compound  symmetry  theory  cell volume per atom [Å^3/atom]
ilmenite SnCdO3  No. 148  PBEsol  13